In experiments on LiCl (Fm-3m), the band gap is 9.4 eV (rock salt, mostly low-temperature values). GW (G₀W₀@PBE) predicts that rock-salt LiCl [Fm-3m] has a calculated lowest direct band-gap energy E<sub>dir</sub> of 9.255 eV. GLLB-SC gives tetragonal GaAl<sub>2</sub>Sb<sub>3</sub> [I-4m2, No. 119] a calculated lowest direct band-gap energy E<sub>dir</sub> of 1.294 eV. HSE06@PBE gives trigonal GaBP<sub>2</sub> [P3m1, No. 156] (pressurized to 3 GPa) a calculated lowest direct band-gap energy E<sub>dir</sub> of 1.912 eV. HSE06@PBE gives NaReO4 [I41/a] a calculated lowest direct band-gap energy E<sub>dir</sub> of 5.182 eV.